{"compound": "Pd₃Cu(0001) surface", "space_group": "P6₃/mmc", "system": "d_slab = 6.7 Å", "method": "BEEF-vdW", "WF [eV]": 5.36}
{"compound": "ScGeTe", "space_group": "P4/nmm", "system": "(100) surface, 13.4 Å film", "method": "AM05", "WF [eV]": 4.22}